First-principles data

## ZrTi3TaN5 (space group I4mm)
GGA-PBE results
E_f: -1.52 eV per atom